Simulation summary

Within MACE-MPA-0+D3(BJ) (machine-learned potential), monoclinic Sc2InAlN4 [Cm, No. 8] is found to have a G_Hill of 134.7 GPa, an E_VRH of 335.1 GPa and a Poisson's ratio (Voigt–Reuss–Hill average) of 0.244.
Within PET-MAD-S 1.6 (machine-learned potential), orthorhombic In6Al2As5PSb2 [Imm2, No. 44] is found to have a G_Hill of 25.70 GPa, an E_VRH of 66.70 GPa, a highest Γ-point phonon frequency of the simulation cell of 339.2 cm-1, an energy relative to the composition-weighted average of In3AlP3Sb and In3AlAs3Sb in their Amm2 forms of 0.551 meV atom⁻¹, a Poisson's ratio (Voigt–Reuss–Hill average) of 0.298 and a calculated Vickers hardness (empirical relation) of 3.880 GPa.
TiMoN2O2 [C2/m] was studied in MACE-MPA-0 (machine-learned potential), where its G_Hill equals 39.50 GPa, its E_VRH equals 106.6 GPa, its Poisson's ratio (Voigt–Reuss–Hill average) equals 0.350, its isotropic aggregate V_P equals 6.355 km s⁻¹, its polycrystalline transverse sound velocity equals 3.055 km s⁻¹ and its Debye characteristic temperature from elastic data equals 431.3 K.
Within SevenNet-0 (machine-learned potential), FeSO4F [C2/c] (remark: not the ground state) is found to have a G_Hill of 28.20 GPa, an E_VRH of 69.15 GPa, a Poisson's ratio (Voigt–Reuss–Hill average) of 0.226, an isotropic aggregate V_P of 4.948 km s⁻¹, a polycrystalline transverse sound velocity of 2.943 km s⁻¹ and a Debye characteristic temperature from elastic data of 418.6 K.